Simulation summary

GaBr2I (C2/m, No. 12) by rev-vdW-DF2 (remark: without LO-TO splitting) → highest Γ-point phonon frequency 215 cm-1